Simulation summary

NaTlCa2F8 (space group #47) was studied in r2SCAN, where its formation energy per atom equals -3.29 eV/atom.
Within r2SCAN, Ca2AgAl (space group #123) is found to have a bare conduction-electron plasma energy Ep of 5.37 eV, a lowest principal unscreened plasma frequency of 4.81 eV, a lowest volume plasmon energy Ep of 10.60 eV, a −ε1/ε2 at 633 nm of 0.86, an opaque-surface solar absorptance α_sol of 33 % and a VLT (10 nm film) of 46 %.
Within r²SCAN+rVV10 shifted to the HSE06 gap, Mg2GeSe4 (space group #121) is found to have a RI (long-wavelength limit) of 2.28, a high-frequency dielectric constant ε∞ of 5.19, an index of refraction at 589 nm of 2.41, a birefringence in the long-wavelength limit of 0.063, a birefringence Δn at 589 nm of 0.062 and an Abbe's number of 12.
Cu3V4Te8 (space group #160) was studied in r2SCAN, where its shortest Cu–Te bond length equals 2.52 Å and its shortest V–Te bond length equals 2.69 Å.
BaSrF4 (space group P4/mmm) was studied in r2SCAN, where its shortest Sr–F bond length equals 2.54 Å and its shortest Ba–F bond length equals 2.65 Å.
Within r²SCAN+rVV10, C11H11ClN2O6S (space group #2) is found to have a DOS effective mass md* of the conduction band of 7.2 m0, a NC (300 K) of 4.9e+20 per cm³, a gap to the next-higher conduction band of 0.04 eV, a hole eff. mass of 3.1 m0, a hole density-of-states effective mass of 3.5 m0 and an effective density of states in the valence band at room temperature of 1.6e+20 per cm³.
ZrAgGaAl (space group Pmmm) was studied in r2SCAN, where its incompressibility equals 113 GPa.
RhPtZnIn (space group #47) was studied in r2SCAN, where its L* (CIELAB colour) equals 78, its color coordinate a* equals 1, its CIELAB yellow-blue coordinate b* equals 6 and its CIELAB chroma equals 6.